DFT results

LiTaOsPb (F-43m); MS2; mean electron mass: 0.47 electron masses
Pb2Mg2S3Se (Pmm2); r2SCAN+SOC; mean electron mass: 0.52 electron masses
KGaH2 (Cmcm); SG4; mean electron mass: 0.13 electron masses
AlGaAsSb (Cc); DFT-PBEsol; mean electron mass: 0.06 electron masses
Zr4Rh4AsP3 (P-43m); DFT-r2SCAN; mean electron mass: 0.42 electron masses
Cd8SeTe7 (P-4m2); DFT-PBEsol; mean electron mass: 0.05 electron masses
GaAlPSb (R3m); DFT (LDA); mean electron mass: 0.28 electron masses
GaAl4Sb5 (I-4m2); DFT-r2SCAN; mean electron mass: 0.17 electron masses
MgAs2O6 (C2/m); HSE12s+SOC; mean electron mass: 0.44 electron masses
CsMgBeBr5 (P1); DFT-PBEsol; mean electron mass: 0.35 electron masses
AlPOTeSe2 (P1); mBEEF (remark: doubtful); mean electron mass: 0.93 electron masses
Mg2Hg2ZnS5 (R3m); HLE17; mean electron mass: 0.24 electron masses
barium triselenide (Cmcm); DFT-r2SCAN; mean electron mass: 0.27 electron masses
Tl2MgGeS4 (I-42m); DFT-PBEsol; mean electron mass: 0.33 electron masses
Ca4Si2Se7S (Pm); DFT-r2SCAN; mean electron mass: 0.55 electron masses
YCd2AsO6 (R3); DFT-PBEsol; mean electron mass: 0.28 electron masses
Rb2NaAuO (P4/mmm); DFT-r2SCAN; mean electron mass: 0.38 electron masses
aluminum orthoniobate (Cmmm); SCAN+rVV10; mean electron mass: 0.91 electron masses
RbNaBe2P2 (P4mm); DFT-r2SCAN; mean electron mass: 0.30 electron masses
Li2GaF5 (P4/mmm); PBEsol+D3(BJ); mean electron mass: 0.64 electron masses
K2YO6I (Fm-3m); rVV10; mean electron mass: 0.57 electron masses
Cd2Zn4S5Se (R3m); DFT-r2SCAN; mean electron mass: 0.17 electron masses
Cd2ZnSeTe2 (Cmc21); DFT-PBEsol; mean electron mass: 0.07 electron masses
InAl4Sb5 (R3m); DFT-PBEsol (remark: doubtful); mean electron mass: 0.16 electron masses
Au2AsPO8 (C2); DFT-PBEsol; mean electron mass: 2.64 electron masses
Na2CuPS4 (I-4); DFT-PBEsol; mean electron mass: 0.31 electron masses
Cd2Hg4SeS5 (Cm); r2SCAN+D4; mean electron mass: 0.05 electron masses
Ba2SrO3 (Immm); DFT-r2SCAN; mean electron mass: 0.51 electron masses
KScTeSe (P1); r2SCAN+D3(BJ)-ATM (remark: doubtful); mean electron mass: 0.72 electron masses
TlTeS (P1); DFT-r2SCAN; mean electron mass: 0.30 electron masses
Pb2Sn2MgTe5 (R3m); DFT-r2SCAN; mean electron mass: 0.15 electron masses
HgMg3Te2Se2 (Cmm2); DFT-r2SCAN; mean electron mass: 0.16 electron masses